Relaxed structures from a DFT study of these cases:
- a 2-atom Sn cluster on Ir(111)
- a single Sn adatom on Ir(111)
- a 3-atom Sn cluster on Ir(111)
- a 4-atom Sn cluster on Ir(111)
- a 5-atom Sn cluster on Ir(111)
- a 6-atom Sn cluster on Ir(111)

They can include metastable forms and reference structures, such as a clean host or a free molecule. Learned potentials proposed many of the starting structures, and made any amorphous part.

A slab (Ir64Sn), relaxed in r2SCAN+rVV10 with the first 32 atoms held:
65
Lattice="10.8442 0 0 5.4221 9.3913 0 0 0 25.1" pbc="T T F"
Ir 1.356 0.783 2
Ir 4.067 0.783 2
Ir 6.778 0.783 2
Ir 9.489 0.783 2
Ir 2.711 3.13 2
Ir 5.422 3.13 2
Ir 8.133 3.13 2
Ir 10.844 3.13 2
Ir 4.067 5.478 2
Ir 6.778 5.478 2
Ir 9.489 5.478 2
Ir 12.2 5.478 2
Ir 5.422 7.826 2
Ir 8.133 7.826 2
Ir 10.844 7.826 2
Ir 13.555 7.826 2
Ir 2.711 1.565 4.214
Ir 5.422 1.565 4.214
Ir 8.133 1.565 4.214
Ir 10.844 1.565 4.214
Ir 4.067 3.913 4.214
Ir 6.778 3.913 4.214
Ir 9.489 3.913 4.214
Ir 12.2 3.913 4.214
Ir 5.422 6.261 4.214
Ir 8.133 6.261 4.214
Ir 10.844 6.261 4.214
Ir 13.555 6.261 4.214
Ir 6.778 8.609 4.214
Ir 9.489 8.609 4.214
Ir 12.2 8.609 4.214
Ir 14.911 8.609 4.214
Ir 2.71 0.012 6.413
Ir 1.366 2.341 6.413
Ir 4.054 2.341 6.414
Ir 6.771 2.348 6.393
Ir 9.493 2.348 6.393
Ir 5.419 4.69 6.393
Ir 8.133 4.695 6.39
Ir 10.846 4.69 6.394
Ir 13.554 4.7 6.376
Ir 6.78 7.048 6.393
Ir 9.484 7.048 6.394
Ir 12.199 7.043 6.393
Ir 14.909 7.043 6.393
Ir 10.847 9.389 6.376
Ir 13.555 9.39 6.394
Ir 16.262 9.389 6.375
Ir 1.328 0.766 8.613
Ir 4.096 0.766 8.614
Ir 6.78 0.781 8.562
Ir 9.487 0.78 8.562
Ir 5.443 3.143 8.575
Ir 8.134 3.128 8.565
Ir 10.824 3.143 8.576
Ir 2.712 3.164 8.614
Ir 4.066 5.482 8.562
Ir 6.776 5.48 8.565
Ir 9.491 5.479 8.565
Ir 12.201 5.482 8.561
Ir 5.42 7.826 8.562
Ir 8.133 7.802 8.576
Ir 10.848 7.825 8.561
Ir 13.556 7.826 8.566
Sn 2.711 1.566 10.783

A slab (Ir64Sn), relaxed in r2SCAN+rVV10 with the first 32 atoms held:
65
Lattice="10.8442 0 0 5.4221 9.3913 0 0 0 25.1" pbc="T T F"
Ir 1.356 0.783 2
Ir 4.067 0.783 2
Ir 6.778 0.783 2
Ir 9.489 0.783 2
Ir 2.711 3.13 2
Ir 5.422 3.13 2
Ir 8.133 3.13 2
Ir 10.844 3.13 2
Ir 4.067 5.478 2
Ir 6.778 5.478 2
Ir 9.489 5.478 2
Ir 12.2 5.478 2
Ir 5.422 7.826 2
Ir 8.133 7.826 2
Ir 10.844 7.826 2
Ir 13.555 7.826 2
Ir 2.711 1.565 4.214
Ir 5.422 1.565 4.214
Ir 8.133 1.565 4.214
Ir 10.844 1.565 4.214
Ir 4.067 3.913 4.214
Ir 6.778 3.913 4.214
Ir 9.489 3.913 4.214
Ir 12.2 3.913 4.214
Ir 5.422 6.261 4.214
Ir 8.133 6.261 4.214
Ir 10.844 6.261 4.214
Ir 13.555 6.261 4.214
Ir 6.778 8.609 4.214
Ir 9.489 8.609 4.214
Ir 12.2 8.609 4.214
Ir 14.911 8.609 4.214
Ir 2.71 -0.001 6.394
Ir 8.132 -0.001 6.394
Ir 10.843 0.001 6.389
Ir 4.061 2.35 6.392
Ir 6.782 2.351 6.393
Ir 9.49 2.357 6.393
Ir 12.197 2.356 6.393
Ir 5.421 4.695 6.394
Ir 8.142 4.692 6.393
Ir 10.843 4.695 6.418
Ir 13.545 4.691 6.393
Ir 6.778 7.042 6.389
Ir 9.495 7.037 6.393
Ir 12.191 7.037 6.393
Ir 14.908 7.042 6.389
Ir 10.843 9.385 6.393
Ir 1.357 0.777 8.565
Ir 4.068 0.783 8.565
Ir 6.777 0.784 8.564
Ir 9.487 0.777 8.566
Ir 2.728 3.122 8.566
Ir 5.423 3.13 8.564
Ir 8.118 3.122 8.566
Ir 10.845 3.071 8.613
Ir 4.073 5.48 8.565
Ir 6.772 5.48 8.565
Ir 9.438 5.508 8.613
Ir 12.251 5.508 8.613
Ir 5.423 7.826 8.561
Ir 8.129 7.83 8.565
Ir 10.845 7.845 8.566
Ir 13.56 7.83 8.565
Sn 10.843 4.695 10.761

A slab (Ir64Sn), relaxed in RPBE with the first 32 atoms held:
65
Lattice="10.9924 0 0 5.4962 9.5197 0 0 0 25.4431" pbc="T T F"
Ir 1.375 0.794 2.027
Ir 4.122 0.794 2.027
Ir 6.871 0.794 2.027
Ir 9.619 0.794 2.027
Ir 2.748 3.173 2.027
Ir 5.496 3.173 2.027
Ir 8.244 3.173 2.027
Ir 10.992 3.173 2.027
Ir 4.122 5.553 2.027
Ir 6.871 5.553 2.027
Ir 9.619 5.553 2.027
Ir 12.367 5.553 2.027
Ir 5.496 7.933 2.027
Ir 8.244 7.933 2.027
Ir 10.992 7.933 2.027
Ir 13.74 7.933 2.027
Ir 2.748 1.586 4.272
Ir 5.496 1.586 4.272
Ir 8.244 1.586 4.272
Ir 10.992 1.586 4.272
Ir 4.122 3.966 4.272
Ir 6.871 3.966 4.272
Ir 9.619 3.966 4.272
Ir 12.367 3.966 4.272
Ir 5.496 6.347 4.272
Ir 8.244 6.347 4.272
Ir 10.992 6.347 4.272
Ir 13.74 6.347 4.272
Ir 6.871 8.727 4.272
Ir 9.619 8.727 4.272
Ir 12.367 8.727 4.272
Ir 15.115 8.727 4.272
Ir 2.748 0.014 6.498
Ir 8.245 0 6.477
Ir 1.386 2.373 6.498
Ir 4.111 2.373 6.498
Ir 6.865 2.381 6.478
Ir 9.625 2.381 6.478
Ir 5.494 4.755 6.478
Ir 8.245 4.76 6.474
Ir 10.995 4.755 6.478
Ir 13.741 4.763 6.462
Ir 4.122 7.14 6.477
Ir 6.874 7.145 6.478
Ir 9.616 7.145 6.478
Ir 12.367 7.14 6.477
Ir 10.995 9.519 6.462
Ir 16.486 9.518 6.462
Ir 1.346 0.777 8.73
Ir 4.15 0.777 8.73
Ir 6.872 0.791 8.675
Ir 9.616 0.791 8.675
Ir 2.748 3.205 8.73
Ir 5.518 3.186 8.688
Ir 8.244 3.171 8.678
Ir 10.97 3.186 8.687
Ir 4.121 5.556 8.675
Ir 6.868 5.554 8.678
Ir 9.62 5.554 8.678
Ir 12.367 5.556 8.675
Ir 5.493 7.932 8.675
Ir 8.244 7.908 8.687
Ir 10.995 7.932 8.675
Ir 13.74 7.933 8.678
Sn 2.748 1.587 10.949

A slab (Ir64Sn), relaxed in PBEsol with the first 32 atoms held:
65
Lattice="10.834 0 0 5.417 9.3825 0 0 0 25.0764" pbc="T T F"
Ir 1.355 0.782 1.998
Ir 4.063 0.782 1.998
Ir 6.772 0.782 1.998
Ir 9.48 0.782 1.998
Ir 2.708 3.127 1.998
Ir 5.417 3.127 1.998
Ir 8.125 3.127 1.998
Ir 10.834 3.127 1.998
Ir 4.063 5.473 1.998
Ir 6.772 5.473 1.998
Ir 9.48 5.473 1.998
Ir 12.188 5.473 1.998
Ir 5.417 7.819 1.998
Ir 8.125 7.819 1.998
Ir 10.834 7.819 1.998
Ir 13.542 7.819 1.998
Ir 2.708 1.564 4.21
Ir 5.417 1.564 4.21
Ir 8.125 1.564 4.21
Ir 10.834 1.564 4.21
Ir 4.063 3.909 4.21
Ir 6.772 3.909 4.21
Ir 9.48 3.909 4.21
Ir 12.189 3.909 4.21
Ir 5.417 6.255 4.21
Ir 8.125 6.255 4.21
Ir 10.834 6.255 4.21
Ir 13.542 6.255 4.21
Ir 6.772 8.601 4.21
Ir 9.48 8.601 4.21
Ir 12.188 8.601 4.21
Ir 14.897 8.601 4.21
Ir 2.709 0.012 6.408
Ir 8.126 0 6.388
Ir 1.365 2.34 6.408
Ir 4.053 2.34 6.408
Ir 6.767 2.347 6.39
Ir 9.485 2.347 6.39
Ir 5.416 4.687 6.39
Ir 8.126 4.691 6.387
Ir 10.836 4.687 6.39
Ir 13.543 4.694 6.374
Ir 4.063 7.037 6.388
Ir 6.775 7.041 6.39
Ir 9.477 7.041 6.39
Ir 12.189 7.037 6.388
Ir 10.837 9.381 6.374
Ir 16.248 9.381 6.374
Ir 1.326 0.765 8.6
Ir 4.09 0.766 8.6
Ir 6.774 0.779 8.553
Ir 9.476 0.779 8.553
Ir 5.437 3.139 8.566
Ir 8.125 3.126 8.556
Ir 10.813 3.139 8.566
Ir 2.708 3.159 8.6
Ir 4.062 5.477 8.553
Ir 6.769 5.474 8.556
Ir 9.481 5.474 8.556
Ir 12.188 5.477 8.553
Ir 5.413 7.816 8.553
Ir 8.125 7.795 8.566
Ir 10.837 7.817 8.553
Ir 13.542 7.819 8.555
Sn 2.708 1.564 10.777

A slab (Ir64Sn2), relaxed in r2SCAN+rVV10 with the first 32 atoms held:
66
Lattice="10.8442 0 0 5.4221 9.3913 0 0 0 25.1" pbc="T T F"
Ir 1.356 0.783 2
Ir 4.067 0.783 2
Ir 6.778 0.783 2
Ir 9.489 0.783 2
Ir 2.711 3.13 2
Ir 5.422 3.13 2
Ir 8.133 3.13 2
Ir 10.844 3.13 2
Ir 4.067 5.478 2
Ir 6.778 5.478 2
Ir 9.489 5.478 2
Ir 12.2 5.478 2
Ir 5.422 7.826 2
Ir 8.133 7.826 2
Ir 10.844 7.826 2
Ir 13.555 7.826 2
Ir 2.711 1.565 4.214
Ir 5.422 1.565 4.214
Ir 8.133 1.565 4.214
Ir 10.844 1.565 4.214
Ir 4.067 3.913 4.214
Ir 6.778 3.913 4.214
Ir 9.489 3.913 4.214
Ir 12.2 3.913 4.214
Ir 5.422 6.261 4.214
Ir 8.133 6.261 4.214
Ir 10.844 6.261 4.214
Ir 13.555 6.261 4.214
Ir 6.778 8.609 4.214
Ir 9.489 8.609 4.214
Ir 12.2 8.609 4.214
Ir 14.911 8.609 4.214
Ir 8.127 0.011 6.416
Ir 4.077 2.344 6.391
Ir 6.785 2.337 6.416
Ir 9.476 2.341 6.409
Ir 12.195 2.346 6.392
Ir 2.71 4.695 6.393
Ir 5.423 4.685 6.393
Ir 8.134 4.701 6.378
Ir 10.841 4.692 6.392
Ir 6.782 7.046 6.397
Ir 14.902 7.049 6.393
Ir 9.49 7.051 6.396
Ir 12.201 7.054 6.391
Ir 5.428 9.39 6.378
Ir 8.141 9.389 6.396
Ir 10.839 9.389 6.407
Ir 1.348 0.784 8.562
Ir 4.021 0.81 8.611
Ir 6.783 0.785 8.634
Ir 9.515 0.758 8.613
Ir 2.706 3.131 8.563
Ir 10.864 3.142 8.568
Ir 5.401 3.159 8.572
Ir 8.125 3.165 8.613
Ir 4.067 5.478 8.562
Ir 6.777 5.481 8.561
Ir 9.486 5.471 8.562
Ir 12.198 5.473 8.563
Ir 5.423 7.824 8.561
Ir 8.114 7.815 8.567
Ir 10.845 7.773 8.611
Ir 13.57 7.794 8.572
Sn 8.234 1.623 10.81
Sn 10.706 9.311 10.801

A slab (Ir64Sn2), relaxed in r2SCAN+rVV10 with the first 32 atoms held:
66
Lattice="10.8442 0 0 5.4221 9.3913 0 0 0 25.1" pbc="T T F"
Ir 1.356 0.783 2
Ir 4.067 0.783 2
Ir 6.778 0.783 2
Ir 9.489 0.783 2
Ir 2.711 3.13 2
Ir 5.422 3.13 2
Ir 8.133 3.13 2
Ir 10.844 3.13 2
Ir 4.067 5.478 2
Ir 6.778 5.478 2
Ir 9.489 5.478 2
Ir 12.2 5.478 2
Ir 5.422 7.826 2
Ir 8.133 7.826 2
Ir 10.844 7.826 2
Ir 13.555 7.826 2
Ir 2.711 1.565 4.214
Ir 5.422 1.565 4.214
Ir 8.133 1.565 4.214
Ir 10.844 1.565 4.214
Ir 4.067 3.913 4.214
Ir 6.778 3.913 4.214
Ir 9.489 3.913 4.214
Ir 12.2 3.913 4.214
Ir 5.422 6.261 4.214
Ir 8.133 6.261 4.214
Ir 10.844 6.261 4.214
Ir 13.555 6.261 4.214
Ir 6.778 8.609 4.214
Ir 9.489 8.609 4.214
Ir 12.2 8.609 4.214
Ir 14.911 8.609 4.214
Ir 2.71 0.007 6.396
Ir 5.428 0.01 6.396
Ir 8.133 0.012 6.384
Ir 10.836 0.009 6.396
Ir 4.074 2.345 6.397
Ir 6.783 2.343 6.421
Ir 9.481 2.343 6.421
Ir 12.19 2.344 6.397
Ir 2.71 4.692 6.386
Ir 5.429 4.69 6.385
Ir 8.132 4.678 6.4
Ir 10.835 4.691 6.385
Ir 6.775 7.037 6.395
Ir 9.489 7.037 6.395
Ir 12.198 7.046 6.391
Ir 14.91 7.045 6.391
Ir 6.77 0.723 8.613
Ir 9.496 0.722 8.613
Ir 1.373 0.77 8.567
Ir 4.049 0.77 8.566
Ir 2.71 3.137 8.563
Ir 5.376 3.165 8.605
Ir 10.889 3.165 8.604
Ir 4.061 5.482 8.557
Ir 6.777 5.497 8.563
Ir 9.489 5.497 8.563
Ir 12.204 5.482 8.557
Ir 5.424 7.815 8.565
Ir 8.133 7.824 8.563
Ir 10.842 7.816 8.565
Ir 13.555 7.818 8.562
Ir 8.133 3.16 8.663
Sn 6.539 2.27 10.808
Sn 9.721 2.27 10.807

A slab (Ir64Sn2), relaxed in r2SCAN+rVV10 with the first 32 atoms held:
66
Lattice="10.8442 0 0 5.4221 9.3913 0 0 0 25.1" pbc="T T F"
Ir 1.356 0.783 2
Ir 4.067 0.783 2
Ir 6.778 0.783 2
Ir 9.489 0.783 2
Ir 2.711 3.13 2
Ir 5.422 3.13 2
Ir 8.133 3.13 2
Ir 10.844 3.13 2
Ir 4.067 5.478 2
Ir 6.778 5.478 2
Ir 9.489 5.478 2
Ir 12.2 5.478 2
Ir 5.422 7.826 2
Ir 8.133 7.826 2
Ir 10.844 7.826 2
Ir 13.555 7.826 2
Ir 2.711 1.565 4.214
Ir 5.422 1.565 4.214
Ir 8.133 1.565 4.214
Ir 10.844 1.565 4.214
Ir 4.067 3.913 4.214
Ir 6.778 3.913 4.214
Ir 9.489 3.913 4.214
Ir 12.2 3.913 4.214
Ir 5.422 6.261 4.214
Ir 8.133 6.261 4.214
Ir 10.844 6.261 4.214
Ir 13.555 6.261 4.214
Ir 6.778 8.609 4.214
Ir 9.489 8.609 4.214
Ir 12.2 8.609 4.214
Ir 14.911 8.609 4.214
Ir 1.356 2.348 6.392
Ir 4.07 2.344 6.392
Ir 9.488 2.338 6.393
Ir 6.776 2.353 6.378
Ir 5.421 4.704 6.396
Ir 8.129 4.698 6.397
Ir 10.853 4.701 6.393
Ir 13.554 4.707 6.391
Ir 4.072 7.041 6.406
Ir 6.77 7.041 6.396
Ir 9.483 7.042 6.378
Ir 12.206 7.055 6.415
Ir 8.138 9.39 6.392
Ir 10.856 9.384 6.409
Ir 13.548 9.381 6.416
Ir 16.256 9.387 6.391
Ir 1.361 0.783 8.563
Ir 4.047 0.794 8.57
Ir 6.785 0.817 8.613
Ir 9.509 0.811 8.571
Ir 2.713 3.126 8.564
Ir 5.425 3.123 8.562
Ir 8.134 3.133 8.561
Ir 10.844 3.131 8.563
Ir 4.066 5.425 8.61
Ir 12.185 5.446 8.571
Ir 6.797 5.467 8.568
Ir 9.487 5.476 8.561
Ir 8.141 7.827 8.562
Ir 10.818 7.802 8.613
Ir 13.55 7.829 8.634
Ir 5.468 7.853 8.611
Sn 4.205 6.962 10.8
Sn 12.103 8.665 10.812

A slab (Ir64Sn2), relaxed in RPBE with the first 32 atoms held:
66
Lattice="10.9924 0 0 5.4962 9.5197 0 0 0 25.4431" pbc="T T F"
Ir 1.375 0.794 2.027
Ir 4.122 0.794 2.027
Ir 6.871 0.794 2.027
Ir 9.619 0.794 2.027
Ir 2.748 3.173 2.027
Ir 5.496 3.173 2.027
Ir 8.244 3.173 2.027
Ir 10.992 3.173 2.027
Ir 4.122 5.553 2.027
Ir 6.871 5.553 2.027
Ir 9.619 5.553 2.027
Ir 12.367 5.553 2.027
Ir 5.496 7.933 2.027
Ir 8.244 7.933 2.027
Ir 10.992 7.933 2.027
Ir 13.74 7.933 2.027
Ir 2.748 1.586 4.272
Ir 5.496 1.586 4.272
Ir 8.244 1.586 4.272
Ir 10.992 1.586 4.272
Ir 4.122 3.966 4.272
Ir 6.871 3.966 4.272
Ir 9.619 3.966 4.272
Ir 12.367 3.966 4.272
Ir 5.496 6.347 4.272
Ir 8.244 6.347 4.272
Ir 10.992 6.347 4.272
Ir 13.74 6.347 4.272
Ir 6.871 8.727 4.272
Ir 9.619 8.727 4.272
Ir 12.367 8.727 4.272
Ir 15.115 8.727 4.272
Ir 8.238 0.012 6.503
Ir 4.133 2.376 6.476
Ir 6.878 2.368 6.502
Ir 9.607 2.373 6.494
Ir 12.362 2.379 6.476
Ir 5.497 4.75 6.476
Ir 2.748 4.76 6.476
Ir 8.246 4.765 6.463
Ir 10.989 4.756 6.476
Ir 6.875 7.143 6.48
Ir 9.621 7.148 6.481
Ir 15.106 7.146 6.476
Ir 12.368 7.151 6.476
Ir 5.501 9.519 6.463
Ir 8.253 9.518 6.481
Ir 10.989 9.518 6.493
Ir 1.367 0.795 8.674
Ir 4.076 0.821 8.726
Ir 9.645 0.77 8.729
Ir 2.744 3.174 8.676
Ir 5.475 3.204 8.685
Ir 8.237 3.208 8.729
Ir 11.014 3.186 8.682
Ir 9.616 5.546 8.674
Ir 12.365 5.549 8.676
Ir 4.123 5.554 8.675
Ir 6.87 5.556 8.673
Ir 5.498 7.931 8.673
Ir 8.225 7.922 8.681
Ir 10.993 7.879 8.726
Ir 13.756 7.899 8.685
Ir 6.877 0.797 8.756
Sn 8.352 1.649 10.975
Sn 10.845 9.435 10.963

A slab (Ir64Sn2), relaxed in PBEsol with the first 32 atoms held:
66
Lattice="10.834 0 0 5.417 9.3825 0 0 0 25.0764" pbc="T T F"
Ir 1.355 0.782 1.998
Ir 4.063 0.782 1.998
Ir 6.772 0.782 1.998
Ir 9.48 0.782 1.998
Ir 2.708 3.127 1.998
Ir 5.417 3.127 1.998
Ir 8.125 3.127 1.998
Ir 10.834 3.127 1.998
Ir 4.063 5.473 1.998
Ir 6.772 5.473 1.998
Ir 9.48 5.473 1.998
Ir 12.188 5.473 1.998
Ir 5.417 7.819 1.998
Ir 8.125 7.819 1.998
Ir 10.834 7.819 1.998
Ir 13.542 7.819 1.998
Ir 2.708 1.564 4.21
Ir 5.417 1.564 4.21
Ir 8.125 1.564 4.21
Ir 10.834 1.564 4.21
Ir 4.063 3.909 4.21
Ir 6.772 3.909 4.21
Ir 9.48 3.909 4.21
Ir 12.189 3.909 4.21
Ir 5.417 6.255 4.21
Ir 8.125 6.255 4.21
Ir 10.834 6.255 4.21
Ir 13.542 6.255 4.21
Ir 6.772 8.601 4.21
Ir 9.48 8.601 4.21
Ir 12.188 8.601 4.21
Ir 14.897 8.601 4.21
Ir 8.121 0.01 6.41
Ir 4.072 2.342 6.389
Ir 6.778 2.337 6.41
Ir 9.469 2.34 6.405
Ir 12.184 2.345 6.388
Ir 2.708 4.691 6.388
Ir 5.418 4.683 6.388
Ir 8.127 4.696 6.375
Ir 10.831 4.688 6.388
Ir 6.775 7.039 6.391
Ir 9.482 7.044 6.392
Ir 12.19 7.047 6.389
Ir 14.89 7.042 6.388
Ir 5.422 9.381 6.375
Ir 8.133 9.38 6.392
Ir 10.829 9.38 6.4
Ir 1.348 0.783 8.553
Ir 4.019 0.808 8.599
Ir 6.778 0.786 8.612
Ir 9.506 0.76 8.601
Ir 2.704 3.13 8.555
Ir 10.854 3.139 8.561
Ir 5.398 3.156 8.565
Ir 8.12 3.162 8.601
Ir 4.064 5.474 8.554
Ir 6.77 5.477 8.552
Ir 9.478 5.467 8.553
Ir 12.188 5.468 8.555
Ir 5.42 7.816 8.552
Ir 8.108 7.809 8.559
Ir 10.835 7.767 8.598
Ir 13.558 7.788 8.565
Sn 8.211 1.613 10.805
Sn 10.716 9.314 10.793

A slab (Ir64Sn3), relaxed in r2SCAN+rVV10 with the first 32 atoms held:
67
Lattice="10.8442 0 0 5.4221 9.3913 0 0 0 25.1" pbc="T T F"
Ir 1.356 0.783 2
Ir 4.067 0.783 2
Ir 6.778 0.783 2
Ir 9.489 0.783 2
Ir 2.711 3.13 2
Ir 5.422 3.13 2
Ir 8.133 3.13 2
Ir 10.844 3.13 2
Ir 4.067 5.478 2
Ir 6.778 5.478 2
Ir 9.489 5.478 2
Ir 12.2 5.478 2
Ir 5.422 7.826 2
Ir 8.133 7.826 2
Ir 10.844 7.826 2
Ir 13.555 7.826 2
Ir 2.711 1.565 4.214
Ir 5.422 1.565 4.214
Ir 8.133 1.565 4.214
Ir 10.844 1.565 4.214
Ir 4.067 3.913 4.214
Ir 6.778 3.913 4.214
Ir 9.489 3.913 4.214
Ir 12.2 3.913 4.214
Ir 5.422 6.261 4.214
Ir 8.133 6.261 4.214
Ir 10.844 6.261 4.214
Ir 13.555 6.261 4.214
Ir 6.778 8.609 4.214
Ir 9.489 8.609 4.214
Ir 12.2 8.609 4.214
Ir 14.911 8.609 4.214
Ir 2.701 0.001 6.412
Ir 5.41 0.006 6.392
Ir 8.141 0.002 6.396
Ir 6.782 2.347 6.377
Ir 9.494 2.342 6.393
Ir 4.061 2.356 6.412
Ir 12.193 2.351 6.397
Ir 2.719 4.686 6.416
Ir 5.413 4.694 6.411
Ir 8.124 4.7 6.395
Ir 10.852 4.693 6.393
Ir 9.492 7.039 6.377
Ir 12.202 7.035 6.397
Ir 14.909 7.044 6.366
Ir 6.773 7.051 6.411
Ir 5.434 9.389 6.417
Ir 1.357 0.774 8.631
Ir 4.101 0.762 8.576
Ir 6.78 0.78 8.558
Ir 9.451 0.784 8.572
Ir 2.719 3.133 8.632
Ir 5.447 3.105 8.612
Ir 8.128 3.134 8.559
Ir 10.803 3.154 8.605
Ir 4.055 5.513 8.605
Ir 6.798 5.466 8.578
Ir 9.482 5.48 8.559
Ir 12.179 5.51 8.573
Ir 5.386 7.819 8.605
Ir 8.167 7.816 8.612
Ir 10.847 7.825 8.558
Ir 13.551 7.828 8.559
Sn 12.059 2.426 10.835
Sn 4.185 3.996 10.81
Sn 6.765 8.464 10.811

A slab (Ir64Sn3), relaxed in r2SCAN+rVV10 with the first 32 atoms held:
67
Lattice="10.8442 0 0 5.4221 9.3913 0 0 0 25.1" pbc="T T F"
Ir 1.356 0.783 2
Ir 4.067 0.783 2
Ir 6.778 0.783 2
Ir 9.489 0.783 2
Ir 2.711 3.13 2
Ir 5.422 3.13 2
Ir 8.133 3.13 2
Ir 10.844 3.13 2
Ir 4.067 5.478 2
Ir 6.778 5.478 2
Ir 9.489 5.478 2
Ir 12.2 5.478 2
Ir 5.422 7.826 2
Ir 8.133 7.826 2
Ir 10.844 7.826 2
Ir 13.555 7.826 2
Ir 2.711 1.565 4.214
Ir 5.422 1.565 4.214
Ir 8.133 1.565 4.214
Ir 10.844 1.565 4.214
Ir 4.067 3.913 4.214
Ir 6.778 3.913 4.214
Ir 9.489 3.913 4.214
Ir 12.2 3.913 4.214
Ir 5.422 6.261 4.214
Ir 8.133 6.261 4.214
Ir 10.844 6.261 4.214
Ir 13.555 6.261 4.214
Ir 6.778 8.609 4.214
Ir 9.489 8.609 4.214
Ir 12.2 8.609 4.214
Ir 14.911 8.609 4.214
Ir 1.353 2.339 6.391
Ir 4.066 2.347 6.395
Ir 6.779 2.339 6.391
Ir 9.488 2.356 6.38
Ir 2.717 4.707 6.389
Ir 5.415 4.707 6.389
Ir 8.136 4.705 6.397
Ir 10.841 4.705 6.398
Ir 6.785 7.04 6.408
Ir 9.488 7.041 6.403
Ir 12.191 7.04 6.408
Ir 14.91 7.051 6.417
Ir 5.414 9.379 6.411
Ir 8.123 9.387 6.387
Ir 10.853 9.387 6.387
Ir 13.562 9.379 6.411
Ir 1.374 0.809 8.565
Ir 4.066 0.784 8.561
Ir 6.758 0.809 8.566
Ir 9.488 0.817 8.61
Ir 2.71 3.124 8.561
Ir 5.422 3.124 8.561
Ir 8.133 3.124 8.56
Ir 10.843 3.124 8.56
Ir 4.066 5.438 8.566
Ir 6.773 5.422 8.609
Ir 12.204 5.422 8.609
Ir 9.488 5.457 8.57
Ir 5.418 7.824 8.636
Ir 13.558 7.824 8.636
Ir 8.163 7.856 8.611
Ir 10.813 7.856 8.611
Sn 6.932 6.942 10.806
Sn 12.041 6.941 10.805
Sn 14.911 8.737 10.838

A slab (Ir64Sn3, net moment 0.7 μB), relaxed in r2SCAN+rVV10 with the first 32 atoms held:
67
Lattice="10.8442 0 0 5.4221 9.3913 0 0 0 25.1" pbc="T T F"
Ir 1.356 0.783 2
Ir 4.067 0.783 2
Ir 6.778 0.783 2
Ir 9.489 0.783 2
Ir 2.711 3.13 2
Ir 5.422 3.13 2
Ir 8.133 3.13 2
Ir 10.844 3.13 2
Ir 4.067 5.478 2
Ir 6.778 5.478 2
Ir 9.489 5.478 2
Ir 12.2 5.478 2
Ir 5.422 7.826 2
Ir 8.133 7.826 2
Ir 10.844 7.826 2
Ir 13.555 7.826 2
Ir 2.711 1.565 4.214
Ir 5.422 1.565 4.214
Ir 8.133 1.565 4.214
Ir 10.844 1.565 4.214
Ir 4.067 3.913 4.214
Ir 6.778 3.913 4.214
Ir 9.489 3.913 4.214
Ir 12.2 3.913 4.214
Ir 5.422 6.261 4.214
Ir 8.133 6.261 4.214
Ir 10.844 6.261 4.214
Ir 13.555 6.261 4.214
Ir 6.778 8.609 4.214
Ir 9.489 8.609 4.214
Ir 12.2 8.609 4.214
Ir 14.911 8.609 4.214
Ir 0.003 0 6.385
Ir 5.422 0 6.392
Ir 1.358 2.353 6.395
Ir 4.063 2.362 6.401
Ir 6.769 2.353 6.392
Ir 9.496 2.352 6.397
Ir 5.422 4.707 6.411
Ir 8.134 4.699 6.386
Ir 10.849 4.695 6.394
Ir 13.551 4.693 6.406
Ir 4.076 7.037 6.411
Ir 6.769 7.038 6.41
Ir 9.484 7.044 6.393
Ir 12.21 7.034 6.399
Ir 8.131 9.387 6.393
Ir 13.556 9.381 6.393
Ir 1.354 0.776 8.561
Ir 4.067 0.774 8.564
Ir 6.778 0.783 8.564
Ir 9.485 0.788 8.561
Ir 2.711 3.073 8.621
Ir 5.44 3.096 8.57
Ir 8.136 3.124 8.56
Ir 10.819 3.116 8.566
Ir 6.814 5.446 8.62
Ir 4.069 5.48 8.602
Ir 9.483 5.48 8.561
Ir 12.15 5.508 8.62
Ir 8.157 7.84 8.57
Ir 10.838 7.83 8.564
Ir 5.412 7.874 8.619
Ir 13.535 7.858 8.57
Sn 13.44 4.625 10.749
Sn 5.517 6.312 10.755
Sn 3.989 5.577 13.079

A slab (Ir64Sn3), relaxed in RPBE with the first 32 atoms held:
67
Lattice="10.9924 0 0 5.4962 9.5197 0 0 0 25.4431" pbc="T T F"
Ir 1.375 0.794 2.027
Ir 4.122 0.794 2.027
Ir 6.871 0.794 2.027
Ir 9.619 0.794 2.027
Ir 2.748 3.173 2.027
Ir 5.496 3.173 2.027
Ir 8.244 3.173 2.027
Ir 10.992 3.173 2.027
Ir 4.122 5.553 2.027
Ir 6.871 5.553 2.027
Ir 9.619 5.553 2.027
Ir 12.367 5.553 2.027
Ir 5.496 7.933 2.027
Ir 8.244 7.933 2.027
Ir 10.992 7.933 2.027
Ir 13.74 7.933 2.027
Ir 2.748 1.586 4.272
Ir 5.496 1.586 4.272
Ir 8.244 1.586 4.272
Ir 10.992 1.586 4.272
Ir 4.122 3.966 4.272
Ir 6.871 3.966 4.272
Ir 9.619 3.966 4.272
Ir 12.367 3.966 4.272
Ir 5.496 6.347 4.272
Ir 8.244 6.347 4.272
Ir 10.992 6.347 4.272
Ir 13.74 6.347 4.272
Ir 6.871 8.727 4.272
Ir 9.619 8.727 4.272
Ir 12.367 8.727 4.272
Ir 15.115 8.727 4.272
Ir 2.737 0.002 6.498
Ir 5.484 0.007 6.475
Ir 8.253 0.003 6.479
Ir 4.115 2.389 6.498
Ir 6.875 2.379 6.462
Ir 9.625 2.374 6.478
Ir 12.362 2.383 6.486
Ir 2.757 4.749 6.503
Ir 5.487 4.759 6.496
Ir 8.236 4.765 6.478
Ir 11.001 4.757 6.478
Ir 4.122 7.14 6.452
Ir 6.866 7.148 6.496
Ir 9.621 7.136 6.462
Ir 12.369 7.131 6.479
Ir 5.51 9.518 6.503
Ir 4.159 0.772 8.689
Ir 6.873 0.791 8.67
Ir 9.579 0.795 8.685
Ir 5.522 3.148 8.726
Ir 8.239 3.177 8.671
Ir 10.95 3.198 8.719
Ir 6.893 5.54 8.691
Ir 4.111 5.588 8.721
Ir 9.613 5.556 8.671
Ir 12.345 5.587 8.685
Ir 5.461 7.925 8.721
Ir 8.279 7.924 8.726
Ir 10.995 7.932 8.67
Ir 13.736 7.936 8.67
Ir 1.375 0.783 8.753
Ir 2.758 3.178 8.753
Sn 12.211 2.469 11
Sn 4.252 4.055 10.974
Sn 6.859 8.57 10.973
